Simulation summary

r²SCAN+rVV10 predicts that the SrO-terminated (001) surface of tetragonal SrTiO3, bare before adsorbing 9.9 HBr per nm² (simulation cell with a 1.21 nm² cross-section parallel to the surface) (remark: a lower structure may exist; a rebuilt layer, which a real surface needn't reach; from a provisional projection) has a mean ICOHP of the intact back bonds to Sr, Ti before the modification (surface O bonded to 1 H of the added atoms) of -2.69 eV and a mean ICOHP of the intact back bonds to Sr, Ti after the modification (surface O bonded to 1 H of the added atoms) of -2.01 eV. r²SCAN+rVV10 predicts that ZrO2:Mg (6.25 cat%) in the monoclinic P21/c phase with compensating V_O on 3.12% of sites (in-plane lattice fixed to the polar phase's (001) plane at 0% biaxial strain, most stable orientation of this phase, one Zr30Mg2O62 special quasirandom structure) (remark: not checked against measurements; the polar phase is strongly distorted) has a total energy relative to the ferroelectric orthorhombic (Pca2_1) film of -30.8 meV per formula unit. PBE0-D3(BJ)/SMD//B3LYP-D4 gives the aqueous-phase oxidation of SiH(SiH3)2-SiH3 (a model cluster for silicon) by HO2⁻ at the Si-Si bond (microsolvated by 2 additional H2O, etchant at 1 M, multistep oxidative route, not the lowest identified) (remark: this method missed its lab check) a ΔG‡ at 25 °C (maximum rise in G from the reactants or any prior minimum) of 52.6 kJ/mol. LDA on r²SCAN+rVV10 geometries predicts that an MFM capacitor at V = 0 (film: Pca21 Hf0.5Zr0.5O2 (001), both electrodes: Mo (110)) (8 cation planes thick, ordered alloy, bcc Mo strained to fit the film, abrupt single-domain model, polarization counted from cubic fluorite, with Sr in place of all the outermost cations and 1 O removed for each outermost cation at its top interface) (remark: not checked against measurements; such voltages were far off in lab checks, mostly with the wrong sign) has a (φn^top − φn^bottom)/e at zero displacement field of 0.64 V. r²SCAN with HSE06 band edges predicts that Sc on Pb's site in Pb2ZrTiO6 (space group R3m) (on the 3a site with 9 O neighbours at a mean 2.77 Å) (remark: a further charge may be stable; this method missed its lab check) has a stable dopant charge state q (the only one) of 1 e. RPBE//rev-vdW-DF2 predicts that the reaction Ru(chd)(CO)3* + O* → Ru(cyclo[CH2CHCHCHCHCH])(CO)3* + OH* on Ru(10-15) (chd: 1,3-cyclohexadiene) (remark: this method puts whole depositions too far uphill; an adsorbate's ring lies on the surface, and has nearly left its metal) has a ΔEr (each adsorbed species calculated separately) of 0.13 eV. binary-encounter-Bethe (BEB) theory on G0W0 levels//ωB97X-D3(BJ) predicts that gaseous SnMe3(SMe) (name: (methanethiolato)trimethyltin) (remark: this method missed its lab check) has a maximum total electron ionization cross section σ_max of 21.6 Å². all-electron r²SCAN ΔSCF on r²SCAN+rVV10 geometries predicts that a Cl atom (bonded to Si; one of 2 alike) of gaseous silicon dichloride (SiCl2) (gas phase, single molecule) has a ΔBE(Cl 2p3/2) vs. Cl bonded to H in HCl(g) of -1.23 eV. RPBE ΔSCF on r²SCAN+rVV10 geometries predicts that a surface O atom (bonded to Pt, and to C of the adsorbate; 0.9 Å above the adsorbate-free surface's top heavy atom) beside reacted pyridine (split into C5H4N (on O and Pt) and H (on Pt)) on 0.25 ML O(fcc)/Pt(111)-(2×2) (surface concentration Γ = 0.94 nm⁻²) (remark: its lab check passed, but had no case like this; other products may be lower) has a BE(O 1s) relative to the Fermi edge with single-line experimental calibration of 530.55 eV. r²SCAN molecular dynamics gives the recoil ejection of MoCl from the surface of initially bare Mo(100), then modified (added Cl: 2.5 per nm²) (kick along the outward normal to the group MoCl as a whole with ligands that it shared with its neighbours, which has 9 Mo-Mo and 1 Cl-Mo bonds to the surface and whose Mo lies 2.12 Å below the highest atom, 0.79 nm² cell at 0 K, one trajectory after a recoil of 8.093 eV) a normal kinetic energy of MoCl at 15.98 fs of 6.75 eV, a normal kinetic energy of MoCl at 33.83 fs of 4.95 eV, a normal kinetic energy of MoCl at 54.13 fs of 3.63 eV, a normal kinetic energy of MoCl at 77.26 fs of 2.64 eV, a normal kinetic energy of MoCl at 102.59 fs of 1.92 eV and a normal kinetic energy of MoCl at 137.41 fs of 1.26 eV. harmonic transition-state theory on r²SCAN+rVV10//rev-vdW-DF2 predicts that the reaction Ir(cod)(Cp)* → Ir(cod)* + (Cp)* on Ir(111) precovered with 5.6 NH per nm² (1.61 nm² cell, cod: 1,5-cyclooctadiene) (remark: the same calculation in rev-vdW-DF2 missed its lab check on clean surfaces' barriers; the layer has a lower arrangement that the search missed; the search may have missed a lower arrangement of the layer; the saddle is mainly another motion than the bond's breaking; may be too fast, as any rise to the separated fragments isn't counted) has a log10(k1/s⁻¹), forward step, T = 200 °C of -3.2, a log10(k1/s⁻¹), forward step, T = 300 °C of -0.4, a log10(k1/s⁻¹), forward step, T = 400 °C of 1.6 and a log10 of the probability of reaction per impinging gas molecule at 300 °C, provided the layer does not block it of -7.6. PBEsol ΔSCF on r²SCAN geometries gives a Hf atom (bonded to 6 O at 2.02 to 2.34 Å and 1 C at 2.23 Å; bonded to the added C; 3.1 Å into the monoclinic HfO2(010) from the electrode's outer plane) at C on O's site (1.5 Å outside the electrode's outer plane) in a stack of W(110)/m-HfO2(010)/W(110) (+5.6 O/nm²) (remark: atoms' shifts narrowly missed their lab check; one small model of the interface; a final state screened by an electron from the metal, up to 1 eV under the poorly screened one; the oxide's binding energies are probably too high) an offset of the solid's Fermi-referenced Hf 4f binding energy from the vacuum-referenced Hf 4f ionization energy of gaseous HfF4 of -8.84 eV. HSE06 hybrid DFT predicts that low-density amorphous InGaZnO4 (4.75 g/cm³) with one O atom replaced by F (EF = E_CBM, chemical potentials from ½F2 and ½O2, O site with bonds of 1.88 Å to Ga, 2.01 Å to Zn, and 2.26 and 2.45 Å to In before substitution) (remark: a learned potential made the glass; not checked against measurements; one site in one model; includes a lasting rearrangement of the glass) has an E_form, charge state +1 of -0.93 eV. PBE0-D3(BJ)//ωB97X-D3(BJ) predicts that the formation of Ir(CO)4 and HCl from IrH(CO)4 and a free Cl atom via gas-phase abstraction (remark: the same calculation in ωB97M-V missed its lab check on activation energies; strong spin-orbit coupling is left out) has a ΔH‡ (298 K, doublet path, vs. separated reactants) of -57.5 kJ/mol. ωB97X-D3(BJ) predicts that gaseous Sb(OH)(OiPr)2⁺ (doublet, cation of: hydroxodiisopropoxoantimony) has a ZPE correction of 5.683 eV. HSE06-D3(BJ)//r²SCAN+rVV10 predicts that the etch step (*Ge)GeCl3 + Cl(g) → *Ge• + GeCl4(g) (Cl• breaking the last Ge-Ge back bond) on Ge(111), with one H on each top Ge atom (1.25 nm² cell) (remark: not checked against measurements; its electronic state is in doubt; without the halogen atom's spin-orbit coupling) has an overall reaction energy, separated reactants to separated products of -0.50 eV and a reaction energy before product desorption, relative to the separated reactants of -0.97 eV. r²SCAN+rVV10 predicts that Pca2₁ ZrO2 with 12.5% Sc on cation sites, compensated by vacancies on 3.12% of O sites ((001) film, in-plane biaxial strain -2%, a single quasi-random Zr28Sc4O62 configuration) (remark: the polar phase is strongly distorted) has an average volume per cation of 32.84 Å3, an average anion off-centring along the polar direction, relative to the fluorite sites of 0.198 Å and a (σxx + σyy)/2 with z along the plane normal, tensile positive of -9.1 GPa. optB88-vdW//rev-vdW-DF2 predicts that the fragmentation of adsorbed SiH2Cl2 into adsorbed SiHCl2 and one hydrogen adatom on the Si-terminated (111) face of C54 TiSi2 precovered with iodine at an areal density of 5.9 atoms/nm² (1.36 nm² of surface per periodic cell) (remark: the same calculation in rev-vdW-DF2 missed its lab check on clean surfaces' barriers; the surface itself rearranges; an adsorbed state may be short-lived; the layer has a lower arrangement that the search missed; counts from the reactant's rearranged layer; the top may be too high, as its layer is in a higher form than the reactant's) has an ETS − E(separately adsorbed products) of 0.87 eV. transition-state theory on PBEsol predicts that a single V adatom on Hf(0001) (remark: the same calculation in r2SCAN+rVV10 missed its lab check on barriers; only a scale, as the barrier is under 3 kT) has a hop frequency per pathway in the easiest direction at 25 °C of 1e+12 s⁻¹, a hop frequency per pathway in the easiest direction at 100 °C of 1.1e+12 s⁻¹, a hop frequency per pathway in the easiest direction at 250 °C of 1.3e+12 s⁻¹ and a hop frequency per pathway in the easiest direction at 400 °C of 1.4e+12 s⁻¹. rev-vdW-DF2 gives the reaction CH3C(O)2CHC(CH2)O* → CH3C(O)2CHC(CH)O* + H* on Rh(100) (remark: not checked against measurements) a ΔEr (each adsorbed species calculated separately) of 0.29 eV. rev-vdW-DF2//r²SCAN+rVV10 gives the ligand transfer F* + SOCl2 → Cl* + SOFCl, which hands Cl to a top Zn atom (originally bonded to 5 F) on ZnF2 surface with (110) orientation (simulation cell with a 1.65 nm² cross-section parallel to the surface) (remark: r2SCAN+rVV10 missed its lab check on barriers; a lower path may exist) an intrinsic barrier from the adsorbed state of 0.71 eV, a TS energy relative to separated reactants of -0.18 eV and an energy barrier of the back reaction from the adsorbed products of 0.11 eV. PBE0-D3(BJ)//ωB97X-D3(BJ) predicts that the gas-phase dissociative ionization e⁻ + P(OH)(OiPr)2 → P(OH)(OiPr) + OiPr⁺ (rearranged) + 2 e⁻ (remark: not checked against measurements) has a thermochemical threshold at 0 K of 9.49 eV. rev-vdW-DF2 predicts that a bilayer of H-MoSeTe (Se-Mo-Te from the bottom) on H-MoSeTe (Te-Mo-Se from the bottom) sliding from AbA BaB to AbA CbC stacking (stacking listed bottom to top, anions in uppercase) (remark: not checked against measurements; sensitive to the choice of valence shells) has a binding energy between AbA BaB-stacked layers of 22.74 meV Å⁻², an activation barrier Ea for lateral sliding from the AbA BaB stacking order of 21.43 meV per unit cell, a sliding barrier per unit area Eb/A from AbA BaB stacking of 2.129 meV Å⁻², an E_barrier (sliding from AbA CbC) of 12.98 meV per unit cell and a maximum interlayer shear stress for sliding out of AbA BaB stacking of 480 MPa. r²SCAN+rVV10 gives the reaction OH* + NH3 → NH2* + H2O (surface group's replacement) on α-cristobalite SiO2(101) surface with 4.9 single silanol groups/nm² (calculated in a cell of 1.63 square nanometers) a length of the new silicon–nitrogen bond in the reaction product of 1.72 Å. RPBE on r²SCAN geometries gives vacancy-mediated tungsten diffusion in Al3Nb (space group I4/mmm) (starting from an W_Al–V_Al pair, whose minimum-energy arrangement puts W on the Nb sublattice) (remark: the same calculation in r2SCAN missed its lab check; an upper bound) a diffusion activation energy at constant vacancy concentration of 0.59 eV. HSE06 hybrid DFT predicts that a Si_Ga-V_Ga pair in zinc-blende GaAs (space group F-43m) (q = -1, S = 1/2, approximately C1 symmetry) has a spin population summed over all As atoms of 0.86 electrons, a spin population summed over all Ga atoms of 0.14 electrons and a spin population summed over all Si atoms of 0.00 electrons. transition-state theory on rev-vdW-DF2//r²SCAN+rVV10 predicts that the reaction O-H* + MoCl5 → O-MoCl4* + HCl (first ligand exchange) on hydroxylated HfO2 (monoclinic) (-111), 2.3 terminal + 2.3 bridging OH/nm^2 (cell cross-section 1.31 nm² parallel to the surface) (remark: r2SCAN+rVV10 missed its lab check on barriers; a higher saddle may lie on the way; a lower path may exist; other bonds change too) has a log k (base 10, s⁻¹) referenced to the adsorbed state, T = 100 °C of -1.1, a log k (base 10, s⁻¹) referenced to the adsorbed state, T = 200 °C of 2.0, a log k (base 10, s⁻¹) referenced to the adsorbed state, T = 300 °C of 4.0 and a log k (base 10, s⁻¹) referenced to the adsorbed state, T = 400 °C of 5.5. HSE06 hybrid DFT predicts that the Nb_Ga defect in β-Ga2O3 (six-fold coordinated Ga site, charge +1, 1 unpaired spin) has a d(Nb–O) to the closest O atom of 1.97 Å, a Nb–O stretching force constant for the nearest O atom of 9.9 eV/Å², a Nb–O distance (2nd to 3rd nearest O atoms) of 2.00 Å, a radial force constant kr between Nb and each of the 2nd to 3rd closest neighbouring O atoms of 10.5 eV/Å², a distance between Nb and its 4th closest O neighbour of 2.04 Å and a Nb–O stretching force constant for the 4th nearest O atom of 6.1 eV/Å². r2SCAN meta-GGA predicts that a Hf_Zr-H_i pair in monoclinic ZrO2 (space group P2_1/c) (defect charge of +1) (remark: such values missed their lab check) has an initial-state ΔBE(O 1s) vs. defect-free crystal (single atom at r = 5.3 Å from defect center) of 0.31 eV. RPBE gives Mn_6 on clean TiC(100) (unreacted adsorbed state) (remark: the same calculation in r2SCAN+rVV10 missed its lab check) a flat-lying to heaped or upright conversion energy of 0.17 eV. PBEsol on HSE06 geometries predicts that interstitial H (charge +1; 1.5 Å into the amorphous Al2O3 from the interface; nearest its centre are H at 0.0 Å, O at 1.0 Å and O at 1.8 Å) in a stack of Al2O3 on Si(001) (remark: atoms' shifts narrowly missed their lab check; one small model of the interface) has a Si 2p ΔBE due to the defect (initial state, single atom, r = 3.6 Å from the defect centre) of 0.31 eV, an O 1s ΔBE due to the defect (initial state, single atom, r = 3.6 Å from the defect centre) of 0.48 eV and an O 1s ΔBE due to the defect (initial state, single atom, r = 3.7 Å from the defect centre) of 0.31 eV. PBEsol ΔSCF on r²SCAN+rVV10 geometries predicts that a Cl atom (bonded to Si of the surface) of reacted MoO2Cl2 (split into ClMoO2 (on Si) and Cl (on Si)) on unpassivated silicon (100) in the p(2×2) tilted-dimer structure (surface concentration Γ = 0.85 nm⁻²) (remark: not checked against measurements; other products may be lower) has a ΔBE(Cl 2p3/2) vs. Cl bonded to Mo in MoO2Cl2(g) of -2.55 eV.